DFT results

## uncovered (0001) face of ruthenium, surface Ru atom (bonded to 9 Ru, and to W of the adsorbate; 0.2 Å above the adsorbate-free surface's top heavy atom) beside the adsorbed product of the step WF5* → WF4* + F* (earlier: WF6 dissociates at its bond to F), coverage 0.99 × 10¹⁴ cm⁻²
PBEsol ΔSCF on r2SCAN+rVV10 geometries results
remark: its lab check passed, but had no case like this; the product may have lower forms
Ru 3d5/2 binding energy (referenced to the Fermi level, calibrated to one measured line): 279.95 eV
ΔEB(Ru 3d5/2) relative to the substrate line: -0.04 eV